Formula	Space group	System	Method	Result
TiPtCu₄	F4̄3m, No. 216	-	MS-B86bl	density of states N(E) averaged over approximately E_F ± 0.4 eV 0.494 states/eV per atom
KTiF2Cl2	P4/mmm	neutral K vacancy, 24-atom cell	hybrid DFT (HSE06)	density of states N(E) averaged over approximately E_F ± 0.4 eV 0.173 states/eV per atom; spin polarisation of the electronic states near the Fermi level 100 %; total spin magnetic moment of the cell 3 Bohr magnetons; maximum local spin moment 0.591 Bohr magnetons